Simulation summary

We ran r2SCAN+rVV10 on orthorhombic FrCoS2 (space group No. 71) and found that its magnetisation is 0.060 T and its spin polarisation at Fermi level is -1 %.
When monoclinic Fe6PdPt3 (space group No. 11) is calculated with r2SCAN, the magnetisation is 1.72 T and the spin polarisation at Fermi level is -57 %.